Calculated properties

CoSi2(111) without adsorbates, its outer trilayer consisting of one Co plane between two Si planes, Al atom (in C2H5Al; bonded to C, and to 3 Si and 3 Co of the surface) of reacted AlEt3 (split into C2H5Al (on Co and Si) and 2 × C2H5 (on Si)), adsorbed at a surface density of 0.91 × 10¹⁴ per cm² by r2SCAN+rVV10 (remark: other products may be lower) → r(Al-C) 1.97 Å, shortest Al–Si_surf bond distance 2.54 Å, longest Al–Si bond length to the surface 2.55 Å, shortest Al–Co_surf bond distance 2.72 Å, longest Al–Co bond length to the surface 2.73 Å, vertical distance above the highest heavy atom of the adsorbate-free surface 1.2 Å